Computed values

Task: estimate the r2SCAN+rVV10 result for an isolated Zn adatom at the B-type step (triangular microfacet) on Pd(111) (remark: the slab's magnetism may be an artefact).
Answer: relative energy of the lower-edge step site (terrace = 0) -0.769 eV